K3HgMn2Cl9 (space group P-3m1); r2SCAN+U+rVV10; formation energy -1.7 eV/atom
LaIr₄Zn (space group P6̄m2); r²SCAN; formation energy -0.5 eV/atom
La₂Pt₃InGa₄ (space group P4̄m2); r²SCAN; formation energy -1.0 eV/atom
BaSrAgGe₃ (space group Fmmm); r²SCAN; formation energy -0.6 eV/atom
ZrOSe (space group P4/nmm); r²SCAN; formation energy -2.6 eV/atom
La₂SiN₃ (space group Cmce); r²SCAN; formation energy -1.5 eV/atom
Sc₃RuAl₂ (space group P4/mmm); r²SCAN; formation energy -0.6 eV/atom
U₄PuO₁₀ (space group R3̄m); r2SCAN+U; formation energy -3.7 eV/atom
CoMnPa2O8 (space group I-4); r2SCAN+U; formation energy -2.9 eV/atom
Y₆Pt₁₃Al₄ (space group Im3̄m); r²SCAN; formation energy -1.3 eV/atom
K₂SrThSe₄ (space group P2/m); r2SCAN+rVV10; formation energy -2.0 eV/atom
Ca3Cu8 (space group Im-3m); r²SCAN; formation energy -0.1 eV/atom